{"compound": "ZrTe", "space_group": "Fm-3m", "method": "WC", "remark": "doubtful: it includes the strain energy of another functional's geometry", "relative energy E_rel (reference: P-6m2 structure) [meV/atom]": 416.5}
{"compound": "SrAuBi", "space_group": "P4/nmm", "method": "PET-MAD-S 1.6 (machine-learned potential)", "relative energy E_rel (reference: P-6m2 structure) [meV/atom]": 70.93}